Computed values

formula, space group, functional, remark, result
In4Te3, Pnnm, phonons at Γ and the response to a field (r²SCAN+rVV10), -, ε_static as supplied to AMSET 31.1; effective PO phonon energy ħω_PO 13 meV
stannum indium sulfide, No. 160, HSEsol, -, ε∞ 6.31; frequency of the lowest Γ-point optical mode 45 1/cm; wavenumber of the highest vibrational mode at the Brillouin zone center with TO–LO splitting 366 1/cm
MnZn₂Ga, No. 123, DFT-r2SCAN, the magnetic order is undecided, net magnetic moment μ 0.78 μB per atom
Sc₂ZnGa₅, No. 55, DFT-r2SCAN, -, bulk modulus K 89 GPa